When CaCO3 (calcite, R-3c) is measured, the density is 2.711 g/cm³ (298 K). According to HSE06, calcium carbonate (CaCO3) [#12] has a density of 2.767 g/cm³, a mean distance to the nearest neighbour of 1.485 Å, a lattice constant a of 6.618 Å, a lattice constant b of 5.021 Å, a lattice constant c of 7.819 Å and a β of the conventional cell of 112.4 °.
According to PET-OMat-S (machine-learned potential), CuCdSn2Sb4 [#82] has a volume of 33.2 Å³ per atom.